Simulation summary

According to hybrid DFT (HSE06), a Sb atom occupying a S lattice site (site 3 of 7) in a sheet of S7Se3W5 (1-in-14 replacement) has an EA of 5.21 eV.